DFT results

HSE06 predicts that the (100) facet of BaPt2Zn2 (space group I4/mmm) (10.8 Å thick film) has a workfunction of 3.28 eV.